1. niobium mononitride [Fm-3m], sheared along [110] on (001), cell otherwise free to relax: DFT (r2SCAN) (remark: in r2SCAN the structure is unstable, or nearly so, even before it's strained) d(Nb–N) of the most stretched bond at shear strain γ = 35% 2.355 Å, d(Nb–N) of the most stretched bond at shear strain γ = 38.5% 2.391 Å, d(Nb–N) of the most stretched bond at shear strain γ = 42% 2.431 Å, d(Nb–N) of the most stretched bond at shear strain γ = 43.7% 2.455 Å, d(Nb–N) of the most stretched bond at shear strain γ = 45.5% 2.479 Å